Calculated properties

4H-carborundum, zirconium atom occupying a carbon lattice site (Zr_C), 4H phase, Zr displaced from the quasi-cubic C site on relaxation, +2 charge state, 1×10²⁰ defects per cm³, without phonon-electron scattering, isotropic average by r²SCAN + T-matrix and Boltzmann transport (remark: this method missed its lab check on dopants that give free carriers) => lattice thermal conductivity at 300 K with defect scattering from the mass difference only 177 W/m·K
IGZO (R3m), phosphorus atom occupying an oxygen lattice site (P_O), ordered model, off-center P at the O site with 3 Ga and 1 Zn neighbors, q = +1, defect density 1e20 cm⁻³, without phonon-carrier scattering, isotropic average by HSE06 (partly with r²SCAN force constants) + T-matrix and Boltzmann transport (remark: the same calculation in r2SCAN missed its lab check on dopants that give free carriers; the defect's scattering is probably a little low; the real, disordered material conducts heat much less well) => phonon thermal conductivity at 300 K with defect-induced force-constant changes but no mass difference 18.7 W/m·K
cubic diamond (carbon), substitutional germanium (Ge_C), electrically neutral by HSE06 (partly with r²SCAN force constants) + T-matrix and Boltzmann transport (remark: the same calculation in r2SCAN missed its lab check; rough, as it's largely extrapolated to long waves) => lattice thermal conductivity (LTC) with 1 × 10^21 defects/cm^3 at T = 300 K 190 W/m·K
cubic BAs (F-43m), Al on B's site, neutral, 1e20 defects/cm³ by r²SCAN + T-matrix and Boltzmann transport (remark: this method missed its lab check) => lattice thermal conductivity at 300 K with defect scattering from the mass difference only 895 W/m·K, phonon thermal conductivity at 300 K with defect-induced force-constant changes but no mass difference 201 W/m·K
wurtzite GaN (P63mc), Ti on Ga's site, charge +1, no free-carrier scattering, 1e20 defects/cm³ by HSE06 (partly with r²SCAN force constants) + T-matrix and Boltzmann transport (remark: the same calculation in r2SCAN missed its lab check on dopants that give free carriers; the defect's scattering is probably a little low; from a small supercell, whose images affect the defect strongly) => lattice thermal conductivity perpendicular to the c axis at 300 K 186 W/m·K, lattice thermal conductivity along the c axis at 300 K 177 W/m·K
zinc-blende GaP (F-43m), H on P's site, neutral, H relaxed off the site, like an interstitial beside a vacancy, 1e20 defects/cm³ by HSE06 (partly with r²SCAN force constants) + T-matrix and Boltzmann transport (remark: the same calculation in r2SCAN missed its lab check) => lattice thermal conductivity κL at 300 K for a boundary mean free path of 20 nm 5.49 W/m·K, lattice thermal conductivity κL at 300 K for a boundary mean free path of 100 nm 9.98 W/m·K, lattice thermal conductivity κL at 300 K for a boundary mean free path of 1000 nm 17.4 W/m·K
wurtzite ZnO (P63mc), Au on Zn's site, charge -1, Au relaxed off the site, no free-carrier scattering, 1e20 defects/cm³, averaged over directions by HSE06 (partly with r²SCAN force constants) + T-matrix and Boltzmann transport (remark: the same calculation in r2SCAN missed its lab check on dopants that give free carriers; the defect's scattering is probably a little low) => lattice thermal conductivity κL at 300 K for a boundary mean free path of 20 nm 8.37 W/m·K, lattice thermal conductivity κL at 300 K for a boundary mean free path of 100 nm 13.4 W/m·K, lattice thermal conductivity κL at 300 K for a boundary mean free path of 1000 nm 18.5 W/m·K
zinc-blende GaAs (F-43m), Pd on Ga's site, charge -1, no free-carrier scattering, 1e20 defects/cm³ by r²SCAN + T-matrix and Boltzmann transport (remark: this method missed its lab check on dopants that give free carriers; the defect's scattering is probably a little low; rough, as its electronic state depends on the k-points; rough, as an atom is too loosely held to be harmonic; sensitive to a small gap between the defect's levels) => phonon thermal conductivity at 300 K with defect-induced force-constant changes but no mass difference 19.8 W/m·K
magnesium monoxide, lithium atom occupying a magnesium lattice site (Li_Mg), charge state -1, free-carrier scattering neglected by PBEsol (partly with r²SCAN force constants) + T-matrix and Boltzmann transport (remark: the same calculation in r2SCAN missed its lab check on dopants that give free carriers; the defect's scattering is probably a little low) => lattice thermal conductivity (LTC) with 1 × 10^17 defects/cm^3 at T = 300 K 54.2 W/m·K, κph (T = 300 K, n_def = 1 × 10¹⁸ cm⁻³) 54.2 W/m·K, lattice thermal conductivity κl (300 K, 1e19 defects/cm³) 53.6 W/m·K, phonon thermal conductivity at 300 K and a defect density of 1 × 10²⁰ cm⁻³ 49.2 W/m·K, lattice thermal conductivity (LTC) with 1 × 10^21 defects/cm^3 at T = 300 K 33.4 W/m·K
diamond cubic Si (Fd-3m), Co on Si's site, charge -1, no free-carrier scattering, 1e20 defects/cm³ by r²SCAN + T-matrix and Boltzmann transport (remark: this method missed its lab check on dopants that give free carriers; rough, as its electronic state depends on the k-points; its structure depends on the supercell's size) => lattice thermal conductivity κL at 300 K for a boundary mean free path of 20 nm 12.2 W/m·K, lattice thermal conductivity κL at 300 K for a boundary mean free path of 100 nm 21.9 W/m·K, lattice thermal conductivity κL at 300 K for a boundary mean free path of 1000 nm 31.0 W/m·K
indium mononitride, phosphorus atom occupying an indium lattice site (P_In), q = +2, defect density 1×10²⁰ cm⁻³, without phonon-carrier scattering, orientational average by PBEsol (partly with r²SCAN force constants) + T-matrix and Boltzmann transport (remark: the same calculation in r2SCAN missed its lab check on dopants that give free carriers; the defect's scattering is probably a little low; the host's gap nearly or wholly closes in this functional) => phonon thermal conductivity at 300 K with defect-induced force-constant changes but no mass difference 61.0 W/m·K
aluminium nitride, oxygen atom occupying a nitrogen lattice site (O_N), q = +1, defect density 1×10²⁰ cm⁻³, without phonon-carrier scattering, orientational average by HSE06 (partly with r²SCAN force constants) + T-matrix and Boltzmann transport (remark: the same calculation in r2SCAN missed its lab check on dopants that give free carriers; the defect's scattering is probably a little low) => phonon thermal conductivity at 300 K with defect-induced force-constant changes but no mass difference 296 W/m·K
α-aluminum(III) oxide (R-3c), gallium atom occupying an aluminum lattice site (Ga_Al), q = -2, Ga relaxed off-site, no electron–phonon scattering, defect density 1e20 cm⁻³, isotropic average by HSE06 (partly with r²SCAN force constants) + T-matrix and Boltzmann transport (remark: the same calculation in r2SCAN missed its lab check on dopants that give free carriers; may not be converged in the phonon mesh) => lattice thermal conductivity at 300 K with defect scattering from the mass difference only 32.7 W/m·K
β-Si3N4 (P63/m), Ge on Si's site, charge -2, Ge relaxed off the site, like an interstitial beside a vacancy, no free-carrier scattering, averaged over directions by r²SCAN + T-matrix and Boltzmann transport (remark: this method missed its lab check on dopants that give free carriers; the defect's scattering is probably a little low; may not be converged in the phonon mesh; this method makes the pure crystal's conductivity far too high) => lattice thermal conductivity (LTC) with 1 × 10^17 defects/cm^3 at T = 300 K 204 W/m·K, κph (T = 300 K, n_def = 1 × 10¹⁸ cm⁻³) 197 W/m·K, lattice thermal conductivity κl (300 K, 1e19 defects/cm³) 159 W/m·K, phonon thermal conductivity at 300 K and a defect density of 1 × 10²⁰ cm⁻³ 79.4 W/m·K
cassiterite (tin(IV) oxide), magnesium atom occupying a tin lattice site (Mg_Sn), q = -2, w/o free-carrier scattering, directional avg. by r²SCAN + T-matrix and Boltzmann transport (remark: this method missed its lab check on dopants that give free carriers; the defect's scattering is probably a little low) => lattice thermal conductivity (LTC) with 1 × 10^17 defects/cm^3 at T = 300 K 47.1 W/m·K, κph (T = 300 K, n_def = 1 × 10¹⁸ cm⁻³) 47.0 W/m·K, lattice thermal conductivity κl (300 K, 1e19 defects/cm³) 45.7 W/m·K, phonon thermal conductivity at 300 K and a defect density of 1 × 10²⁰ cm⁻³ 37.5 W/m·K, lattice thermal conductivity (LTC) with 1 × 10^21 defects/cm^3 at T = 300 K 19.2 W/m·K
aluminium antimonide, tin atom occupying an antimony lattice site (Sn_Sb), defect charge -1, concentration 1e20 cm⁻³, carrier-phonon scattering not included by HSE06 (partly with r²SCAN force constants) + T-matrix and Boltzmann transport (remark: the same calculation in r2SCAN missed its lab check on dopants that give free carriers; the defect's scattering is probably a little low; the change in the bonds probably reaches beyond the atoms calculated) => phonon thermal conductivity at 300 K with defect-induced force-constant changes but no mass difference 55.1 W/m·K
zinc-blende GeSi, chromium atom occupying a germanium lattice site (Cr_Ge), ordered configuration, charge state 0, spin S = 2/2, n_def = 1 × 10²⁰ cm⁻³ by HSE06 (partly with r²SCAN force constants) + T-matrix and Boltzmann transport (remark: the same calculation in r2SCAN missed its lab check; leaves out scattering by the defect's spin or reorientation; from a small supercell, whose images affect the defect strongly; the real, disordered material conducts heat much less well) => lattice thermal conductivity κL at 300 K for a boundary mean free path of 20 nm 8.02 W/m·K, lattice thermal conductivity κL at 300 K for a boundary mean free path of 100 nm 16.6 W/m·K, lattice thermal conductivity κL at 300 K for a boundary mean free path of 1000 nm 30.3 W/m·K
indium monoarsenide, yttrium atom occupying an indium lattice site (Y_In), neutral charge state, defect density 1×10²⁰ cm⁻³ by r²SCAN + T-matrix and Boltzmann transport (remark: this method missed its lab check; the host's gap nearly or wholly closes in this functional) => lattice thermal conductivity at 300 K with defect scattering from the mass difference only 23.2 W/m·K, phonon thermal conductivity at 300 K with defect-induced force-constant changes but no mass difference 13.6 W/m·K
zinc-blende boron monophosphide (F-43m), sulfur atom occupying a phosphorus lattice site (S_P), defect charge +1, concentration 1e20 cm⁻³, carrier-phonon scattering not included by r²SCAN + T-matrix and Boltzmann transport (remark: this method missed its lab check on dopants that give free carriers) => lattice thermal conductivity at 300 K with defect scattering from the mass difference only 472 W/m·K, phonon thermal conductivity at 300 K with defect-induced force-constant changes but no mass difference 452 W/m·K
bixbyite diindium trioxide (Ia-3), calcium atom occupying an indium lattice site (Ca_In), C2 site of the In sublattice, net charge -1, 1x10^20 defects per cm^3, ignoring scattering by free electrons and holes by r²SCAN + T-matrix and Boltzmann transport (remark: this method missed its lab check on dopants that give free carriers; the defect's scattering is probably a little low) => phonon thermal conductivity at 300 K with defect-induced force-constant changes but no mass difference 13.0 W/m·K
germanium, substitutional cadmium (Cd_Ge), charge state -2, free-carrier scattering neglected by PBEsol (partly with r²SCAN force constants) + T-matrix and Boltzmann transport (remark: the same calculation in r2SCAN missed its lab check on dopants that give free carriers; the host's gap nearly or wholly closes in this functional; sensitive to a small gap between the defect's levels) => lattice thermal conductivity (LTC) with 1 × 10^17 defects/cm^3 at T = 300 K 49.8 W/m·K, κph (T = 300 K, n_def = 1 × 10¹⁸ cm⁻³) 49.0 W/m·K, lattice thermal conductivity κl (300 K, 1e19 defects/cm³) 44.0 W/m·K, phonon thermal conductivity at 300 K and a defect density of 1 × 10²⁰ cm⁻³ 30.3 W/m·K, lattice thermal conductivity (LTC) with 1 × 10^21 defects/cm^3 at T = 300 K 14.1 W/m·K